Calculated properties

According to binary-encounter-Bethe (BEB) theory on G0W0 levels//ωB97X-D3(BJ), gaseous Si(SiMe3)Cl2 (name: dichloro(trimethylsilyl)silicon) (remark: not checked against measurements) has a total electron-impact ionization cross section at 10 eV of 0.308 Å², a total electron-impact ionization cross section at 12 eV of 0.999 Å², a total electron-impact ionization cross section at 15 eV of 3.72 Å², a total electron-impact ionization cross section at 20 eV of 9.60 Å², a total electron-impact ionization cross section at 30 eV of 17.3 Å² and a total electron-impact ionization cross section at 50 eV of 22.8 Å². According to binary-encounter-Bethe (BEB) theory on Hartree-Fock orbitals with an ωB97M-V threshold, gaseous InH2(OEt) (name: ethoxodihydridoindium) (remark: not checked against measurements) has a total electron-impact ionization cross section at 10 eV of 0.0577 Å², a total electron-impact ionization cross section at 12 eV of 0.407 Å² and a total electron-impact ionization cross section at 15 eV of 1.49 Å². According to binary-encounter-Bethe (BEB) theory on G0W0 levels//ωB97X-D3(BJ), gaseous WOBr4 (name: tetrabromooxotungsten) (remark: not checked against measurements) has a total electron-impact ionization cross section at 10 eV of 0.0144 Å², a total electron-impact ionization cross section at 12 eV of 1.10 Å², a total electron-impact ionization cross section at 15 eV of 4.57 Å², a total electron-impact ionization cross section at 20 eV of 10.4 Å², a total electron-impact ionization cross section at 30 eV of 17.4 Å² and a total electron-impact ionization cross section at 50 eV of 22.3 Å². According to binary-encounter-Bethe (BEB) theory on G0W0 levels//ωB97X-D3(BJ), gaseous SiH(NHtBu) (name: (tert-butylamido)hydridosilicon) (remark: not checked against measurements) has a total electron-impact ionization cross section at 10 eV of 0.436 Å², a total electron-impact ionization cross section at 12 eV of 1.26 Å², a total electron-impact ionization cross section at 15 eV of 3.22 Å², a total electron-impact ionization cross section at 20 eV of 7.40 Å², a total electron-impact ionization cross section at 30 eV of 13.2 Å² and a total electron-impact ionization cross section at 50 eV of 17.5 Å². At the binary-encounter-Bethe (BEB) theory on G0W0 levels//ωB97X-D3(BJ) level, gaseous BMe2(OPh) (name: dimethyl(phenoxy)borane) (remark: not checked against measurements) shows a total electron-impact ionization cross section at 10 eV of 0.273 Å², a total electron-impact ionization cross section at 12 eV of 1.04 Å², a total electron-impact ionization cross section at 15 eV of 3.23 Å², a total electron-impact ionization cross section at 20 eV of 8.36 Å², a total electron-impact ionization cross section at 30 eV of 16.0 Å² and a total electron-impact ionization cross section at 50 eV of 22.2 Å². According to binary-encounter-Bethe (BEB) theory on Hartree-Fock orbitals with an ωB97M-V threshold, gaseous V(CF3)Cl3 (name: trichloro(trifluoromethyl)vanadium) (remark: not checked against measurements) has a total electron-impact ionization cross section at 10 eV of 0.00315 Å², a total electron-impact ionization cross section at 12 eV of 0.0560 Å² and a total electron-impact ionization cross section at 15 eV of 0.780 Å². According to binary-encounter-Bethe (BEB) theory on G0W0 levels//ωB97X-D3(BJ), gaseous As(iPr)3 (name: triisopropylarsine) (remark: not checked against measurements) has a total electron-impact ionization cross section at 10 eV of 0.570 Å², a total electron-impact ionization cross section at 12 eV of 1.67 Å², a total electron-impact ionization cross section at 15 eV of 5.07 Å², a total electron-impact ionization cross section at 20 eV of 12.4 Å², a total electron-impact ionization cross section at 30 eV of 22.8 Å² and a total electron-impact ionization cross section at 50 eV of 30.7 Å². At the binary-encounter-Bethe (BEB) theory on Hartree-Fock orbitals with an ωB97M-V threshold level, gaseous Sc(NH2)(OiPr)2 (name: amidodiisopropoxoscandium) (remark: not checked against measurements) shows a total electron-impact ionization cross section at 10 eV of 0.184 Å², a total electron-impact ionization cross section at 12 eV of 0.704 Å², a total electron-impact ionization cross section at 15 eV of 2.55 Å², a total electron-impact ionization cross section at 20 eV of 7.69 Å², a total electron-impact ionization cross section at 30 eV of 15.6 Å² and a total electron-impact ionization cross section at 50 eV of 22.5 Å². According to binary-encounter-Bethe (BEB) theory on G0W0 levels//ωB97X-D3(BJ), gaseous SnH2(NMe2)2 (name: bis(dimethylamido)dihydridotin) (remark: not checked against measurements) has a total electron-impact ionization cross section at 10 eV of 0.613 Å², a total electron-impact ionization cross section at 12 eV of 1.44 Å², a total electron-impact ionization cross section at 15 eV of 3.71 Å², a total electron-impact ionization cross section at 20 eV of 8.81 Å², a total electron-impact ionization cross section at 30 eV of 16.0 Å² and a total electron-impact ionization cross section at 50 eV of 21.5 Å². At the binary-encounter-Bethe (BEB) theory on G0W0 levels//ωB97X-D3(BJ) level, gaseous Zn(allyl)Cl (name: (allyl)chlorozinc) (remark: not checked against measurements) shows a total electron-impact ionization cross section at 10 eV of 0.124 Å², a total electron-impact ionization cross section at 12 eV of 0.581 Å², a total electron-impact ionization cross section at 15 eV of 2.26 Å², a total electron-impact ionization cross section at 20 eV of 5.33 Å², a total electron-impact ionization cross section at 30 eV of 9.76 Å² and a total electron-impact ionization cross section at 50 eV of 13.4 Å². At the binary-encounter-Bethe (BEB) theory on G0W0 levels//ωB97X-D3(BJ) level, gaseous MoCl2I (name: dichloroiodomolybdenum) (remark: not checked against measurements) shows a total electron-impact ionization cross section at 10 eV of 0.151 Å², a total electron-impact ionization cross section at 12 eV of 1.06 Å², a total electron-impact ionization cross section at 15 eV of 3.91 Å², a total electron-impact ionization cross section at 20 eV of 8.32 Å², a total electron-impact ionization cross section at 30 eV of 13.6 Å² and a total electron-impact ionization cross section at 50 eV of 17.0 Å². At the binary-encounter-Bethe (BEB) theory on G0W0 levels//ωB97X-D3(BJ) level, gaseous BiBr (name: bismuth monobromide) (remark: not checked against measurements) shows a total electron-impact ionization cross section at 10 eV of 0.564 Å², a total electron-impact ionization cross section at 12 eV of 1.66 Å², a total electron-impact ionization cross section at 15 eV of 3.69 Å², a total electron-impact ionization cross section at 20 eV of 6.12 Å², a total electron-impact ionization cross section at 30 eV of 8.76 Å² and a total electron-impact ionization cross section at 50 eV of 9.98 Å². According to binary-encounter-Bethe (BEB) theory on Hartree-Fock orbitals with an ωB97M-V threshold, gaseous RuBr2(CO)4 (name: dibromotetracarbonylruthenium) (remark: not checked against measurements) has a total electron-impact ionization cross section at 10 eV of 0.153 Å². At the binary-encounter-Bethe (BEB) theory on Hartree-Fock orbitals with an ωB97M-V threshold level, gaseous Ru(NH2)(hfac)(CO)2 (name: amidodicarbonyl(hexafluoroacetylacetonato)ruthenium) (remark: not checked against measurements) shows a total electron-impact ionization cross section at 10 eV of 0.189 Å², a total electron-impact ionization cross section at 12 eV of 0.609 Å², a total electron-impact ionization cross section at 15 eV of 1.81 Å², a total electron-impact ionization cross section at 20 eV of 4.76 Å², a total electron-impact ionization cross section at 30 eV of 12.6 Å² and a total electron-impact ionization cross section at 50 eV of 21.4 Å². At the binary-encounter-Bethe (BEB) theory on G0W0 levels//ωB97X-D3(BJ) level, gaseous RuBr2(CO)2 (name: dibromodicarbonylruthenium) (remark: not checked against measurements) shows a total electron-impact ionization cross section at 10 eV of 0.195 Å², a total electron-impact ionization cross section at 12 eV of 1.31 Å², a total electron-impact ionization cross section at 15 eV of 4.04 Å², a total electron-impact ionization cross section at 20 eV of 8.16 Å², a total electron-impact ionization cross section at 30 eV of 14.1 Å² and a total electron-impact ionization cross section at 50 eV of 18.7 Å². According to binary-encounter-Bethe (BEB) theory on G0W0 levels//ωB97X-D3(BJ), gaseous Te(SiMe3)Cl (name: chloro(trimethylsilyl)tellurium) (remark: not checked against measurements) has a total electron-impact ionization cross section at 10 eV of 0.702 Å², a total electron-impact ionization cross section at 12 eV of 1.85 Å², a total electron-impact ionization cross section at 15 eV of 4.77 Å², a total electron-impact ionization cross section at 20 eV of 10.3 Å², a total electron-impact ionization cross section at 30 eV of 17.3 Å² and a total electron-impact ionization cross section at 50 eV of 22.0 Å². At the binary-encounter-Bethe (BEB) theory on G0W0 levels//ωB97X-D3(BJ) level, gaseous SeF (name: selenium monofluoride) (remark: not checked against measurements) shows a total electron-impact ionization cross section at 10 eV of 0.0239 Å², a total electron-impact ionization cross section at 12 eV of 0.370 Å², a total electron-impact ionization cross section at 15 eV of 0.960 Å², a total electron-impact ionization cross section at 20 eV of 1.99 Å², a total electron-impact ionization cross section at 30 eV of 3.52 Å² and a total electron-impact ionization cross section at 50 eV of 4.79 Å². According to binary-encounter-Bethe (BEB) theory on G0W0 levels//ωB97X-D3(BJ), gaseous GeCl2(OMe2) (name: dichloro(dimethyl ether)germanium) (remark: not checked against measurements) has a total electron-impact ionization cross section at 10 eV of 0.0979 Å², a total electron-impact ionization cross section at 12 eV of 0.840 Å², a total electron-impact ionization cross section at 15 eV of 3.19 Å², a total electron-impact ionization cross section at 20 eV of 7.39 Å², a total electron-impact ionization cross section at 30 eV of 13.3 Å² and a total electron-impact ionization cross section at 50 eV of 17.8 Å². At the binary-encounter-Bethe (BEB) theory on G0W0 levels//ωB97X-D3(BJ) level, gaseous MoCl3 (name: molybdenum trichloride) (remark: not checked against measurements) shows a total electron-impact ionization cross section at 10 eV of 0.0793 Å², a total electron-impact ionization cross section at 12 eV of 0.435 Å², a total electron-impact ionization cross section at 15 eV of 2.44 Å², a total electron-impact ionization cross section at 20 eV of 6.30 Å², a total electron-impact ionization cross section at 30 eV of 11.1 Å² and a total electron-impact ionization cross section at 50 eV of 14.7 Å². At the binary-encounter-Bethe (BEB) theory on G0W0 levels//ωB97X-D3(BJ) level, gaseous NbOCl2 (name: dichlorooxoniobium) (remark: not checked against measurements) shows a total electron-impact ionization cross section at 10 eV of 0.0578 Å², a total electron-impact ionization cross section at 12 eV of 0.206 Å², a total electron-impact ionization cross section at 15 eV of 1.67 Å², a total electron-impact ionization cross section at 20 eV of 4.72 Å², a total electron-impact ionization cross section at 30 eV of 8.62 Å² and a total electron-impact ionization cross section at 50 eV of 11.8 Å². According to binary-encounter-Bethe (BEB) theory on G0W0 levels//ωB97X-D3(BJ), gaseous Zn(allyl)2 (name: bis(allyl)zinc) (remark: not checked against measurements) has a total electron-impact ionization cross section at 10 eV of 0.519 Å², a total electron-impact ionization cross section at 12 eV of 1.35 Å², a total electron-impact ionization cross section at 15 eV of 3.52 Å², a total electron-impact ionization cross section at 20 eV of 7.65 Å², a total electron-impact ionization cross section at 30 eV of 13.6 Å² and a total electron-impact ionization cross section at 50 eV of 18.5 Å². According to binary-encounter-Bethe (BEB) theory on G0W0 levels//ωB97X-D3(BJ), gaseous ReO2 (name: rhenium dioxide) (remark: not checked against measurements) has a total electron-impact ionization cross section at 10 eV of 0.0127 Å², a total electron-impact ionization cross section at 12 eV of 0.243 Å², a total electron-impact ionization cross section at 15 eV of 1.07 Å², a total electron-impact ionization cross section at 20 eV of 2.91 Å², a total electron-impact ionization cross section at 30 eV of 5.32 Å² and a total electron-impact ionization cross section at 50 eV of 7.42 Å². At the binary-encounter-Bethe (BEB) theory on Hartree-Fock orbitals with an ωB97M-V threshold level, gaseous BMe2(dmae) (name: (2-dimethylaminoethoxy)dimethylborane) (remark: not checked against measurements) shows a total electron-impact ionization cross section at 10 eV of 0.218 Å², a total electron-impact ionization cross section at 12 eV of 0.565 Å², a total electron-impact ionization cross section at 15 eV of 2.06 Å², a total electron-impact ionization cross section at 20 eV of 6.42 Å², a total electron-impact ionization cross section at 30 eV of 13.5 Å² and a total electron-impact ionization cross section at 50 eV of 19.7 Å². At the binary-encounter-Bethe (BEB) theory on G0W0 levels//ωB97X-D3(BJ) level, gaseous CoCl2(PH3) (name: dichloro(phosphine)cobalt) (remark: not checked against measurements) shows a total electron-impact ionization cross section at 10 eV of 0.00106 Å², a total electron-impact ionization cross section at 12 eV of 0.508 Å², a total electron-impact ionization cross section at 15 eV of 2.32 Å², a total electron-impact ionization cross section at 20 eV of 5.47 Å², a total electron-impact ionization cross section at 30 eV of 9.84 Å² and a total electron-impact ionization cross section at 50 eV of 13.5 Å².